Calculated properties

monoclinic RbTaO₃ by r2SCAN → density 6.27 g/cm³, energy above competing phases -14 meV/atom, cohesive energy 6.30 eV/atom